BuPO3H2 adsorbed on bare Ru(0001), coverage 0.63 per nm², intact; r2SCAN+rVV10; total Bader charge summed over the adsorbate atoms, net of nuclear charge -0.03 e; Δφ upon adsorption -0.87 eV
Mo(CO)3 adsorbed on O-precovered Mo(110) with 11.4 O atoms per nm², 1.75 nm² cell; rev-vdW-DF2 (remark: the layer rearranges into a higher form than its reference, and a lower one may exist; the layer has a lower arrangement that the search missed); q_Bader(ads) 0.09 e; work function shift upon adsorption -0.13 eV; maximum harmonic vibrational wavenumber of the adsorbate 2031 1/cm